Compound	Space group	Case	Method	Remark	Result
CuAl	R-3m	neutral nitrogen at an interstitial site (Nᵢ), 32-atom cell	PBE	-	density of states N(E) averaged over approximately E_F ± 0.4 eV 0.320 states/eV per atom
BaNi2As2	C2/m	(001) surface, 11.8 Å film	PBE	-	density of states N(E) averaged over approximately E_F ± 0.2 eV 0.709 states/eV per atom
HfTiSi2	Pmc21	neutral Hf vacancy (site 1 of 2), 32-atom cell, from the pure elements	LDA	-	defect formation enthalpy ΔH_f 3.9 eV
ReMoS₂Se₂	P1	neutral selenium-site vacancy (VSe) (site 4 of 4), 24-atom cell, from the pure elements	r2SCAN	doubtful: it includes the strain energy of another functional's geometry	defect formation enthalpy ΔH_f 1.1 eV
Sr₃As₄	Fdd2	(010) surface, 4.4 Å film	PBEsol	-	mean NN distance 2.755 angstrom; extent of the slab's atomic coordinates along the surface normal 2.720 angstrom; shortest interatomic distance 2.508 angstrom
BeNaAs	P6₃/mmc	iron substituting for beryllium (FeBe), 1 in 8	PBEsol	-	computed energy gap between occupied and unoccupied states 0.028 eV
PbAg	Pm-3m	neutral silver-site vacancy (VAg), 32-atom cell, Ag-rich	LAK	doubtful: it includes the strain energy of another functional's geometry	defect formation enthalpy ΔH_f -0.3 eV
K₃B₂TaNb₂O₁₂	Amm2	-	MACE-MPA-0 (machine-learned potential)	-	maximum phonon frequency at Γ (simulation cell) 1276 cm^-1; energy of mixing ΔE_mix (reference states: K₃B₂Ta₃O₁₂ and K₃B₂Nb₃O₁₂, both in space group P-62m) 0.487 meV per atom